[r2SCAN + Landauer transport] cobalt occupying aluminum sites at a Σ7 (321)/[-111] symmetrical tilt boundary in NiAl with the CsCl structure, 3.26 at/nm² of solute (remark: this method missed its lab check on pure metals' clean boundaries; the functionals differ widely on the added resistance; what a magnetic solute adds depends strongly on the functional; may not be converged): specific resistance of one spin channel alone (spin up) = 1.42 fΩ m², specific resistance of one spin channel alone (spin down) = 1.79 fΩ m²
[r2SCAN + Landauer transport] Ni at the Σ7 (321)[-111] symmetric tilt grain boundary in fcc Rh, substituting for Rh, 3.7 solute atoms per nm² (remark: this method missed its lab check on pure metals' clean boundaries; what a magnetic solute adds depends strongly on the functional; the functionals differ on the solute's moment; may not be converged): specific resistance of one spin channel alone (spin up) = 0.883 fΩ m², specific resistance of one spin channel alone (spin down) = 0.962 fΩ m²
[r2SCAN + Landauer transport] CsCl-type RuAl(110) with 12.7 N/nm² at its interface with another CsCl-type RuAl(110), bottom layer named first, in-plane close-packed directions parallel (remark: this method missed its lab check on sharp joins of pure metals; an idealized interface; it has moments that may be an artifact; a lower structure may exist): specific resistance of one spin channel alone (spin up) = 6.68 fΩ m², specific resistance of one spin channel alone (spin down) = 5.80 fΩ m²